Calculated properties

An O atom (bonded to 2 Ga and 2 Zn at 1.89 to 2.08 Å) in a-InGaZnO₄ (cooling rate 270 K/ps) (non-defective cell, melt-quench realization 8) was studied in HSE06 on r2SCAN geometries (remark: such values missed their lab check; a learned potential made the glass), where its oxygen-17 quadrupolar coupling C_Q equals -2.52 MHz.